Task: estimate the PBE result for Lu4P2O3 (P-6m2, no. 187).
Answer: volume 17.2 Å³/atom